Computed values

Q: What does r2SCAN+D3(BJ) give for Ba2CuO2F2 (space group I4/mmm) (+1.8% shear strain between [110] and [001])?
A: The D(E) averaged from about 0.2 eV below to about 0.2 eV above E_F is 0.105 states/eV per atom, the E_strained − E_unstrained is 0.415 meV/atom and the shear stress component is 0.468 GPa.

Q: What does optB88-vdW give for Ga3Al2Bi5 (space group I-4m2)?
A: The D(E) averaged from about 0.2 eV below to about 0.2 eV above E_F is 0.095 states/eV per atom.